DFT results

When La substituting for Y (8-fold site) in Y3Pd2Ga (P4/mmm) (1 in 12) is calculated with GAM (remark: doubtful: it includes the strain energy of another functional's geometry), the substitutional energy is 0.26 eV. We ran BEEF-vdW on molybdenum-site tin (SnMo) in rocksaline MgMoN2 (1 in 8) (remark: doubtful: it includes the strain energy of another functional's geometry) and found that its substitutional energy is 6.01 eV.